at 1064 nm, r2SCAN carried to HSE06's gap by Miller's rule run on monoclinic BP4O7N3 (Cc, monoclinic), wavelength: 1064 finished: maximum phase-matched d_eff at 1064 nm = 1.42 pm/V, d_eff²/n³ for phase-matched SHG at 1064 nm = 0.46 pm²/V², Kurtz–Perry effective NLO coefficient d_KP at a fundamental wavelength of 1064 nm = 1.16 pm/V, d_max at 1064 nm for E(2ω) ∥ E(ω) = 1.71 pm/V
at 1064 nm, r2SCAN carried to HSE06's gap by Miller's rule run on Pb2ZrTiO6 (R3m), wavelength: 1064 finished: maximum phase-matched d_eff at 1064 nm = 2.43 pm/V, d_eff²/n³ for phase-matched SHG at 1064 nm = 0.42 pm²/V², Kurtz–Perry effective NLO coefficient d_KP at a fundamental wavelength of 1064 nm = 7.23 pm/V, d_max at 1064 nm for E(2ω) ∥ E(ω) = 12.80 pm/V